Calculated properties

| crystal | symmetry | system | functional | remark | result |
|---|---|---|---|---|---|
| NaCa2BiO | P4/mmm, no. 123 | - | PET-OMAD-S+D3(BJ) (machine-learned potential) | - | lowest zone-centre optic mode frequency (negative when imaginary) 117.3 cm⁻¹; average lattice thermal conductivity at 300 K 4.401 W/mK; κ_L (⊥ c, 300 K) 4.616 W/mK; lattice thermal conductivity in the c direction at 300 K 3.971 W/mK; direction-averaged lattice contribution to the thermal conductivity at 300 K with every element isotopically pure 4.439 W/mK |
| Cd2SeTe | Pmmn, no. 59 | - | DFT-PBEsol | - | density of states N(E) averaged over approximately E_F ± 0.2 eV 0.100 states/eV per atom |
| Mo10AlSn | C2/m, no. 12 | - | PET-MAD-S 1.6 (machine-learned potential) | - | V/N 15.9 Å3/atom |
| LiHfRhPb | F-43m | - | SCAN | - | m_e* 2.12 mₑ |
| BaMnGa2Ge | P4/mmm | - | N12 | - | V/N 20.0 Å3/atom |
| Ca5Sb2OTe | P4/mmm, no. 123 | - | r2SCAN+rVV10 | - | m_e* 0.25 mₑ |
| LiVI3 | P6_3/mmc, no. 194 | - | DFT-HSE06 | not the ground state | mass per unit volume 3.904 g/cm³; mean NN distance 3.062 Å; unit-cell edge length a 7.878 Å; c lattice constant 6.943 Å; ⟨d_NN⟩ (Li site, 12-fold coordination) 4.051 Å |
| CaAuInGa | C2/m, no. 12 | at p = 4.5 GPa | DFT-HSE06 | - | computed band gap 0.00 eV |